Simulation summary

| Compound | Space group | Theory | ρλ figure of merit along the worst transport axis [×10⁻¹⁶ Ω m²] |
|---|---|---|---|
| hexagonal In₃Zr₅S | P6₃/mcm, no. 193 | r2SCAN meta-GGA | 39.6 |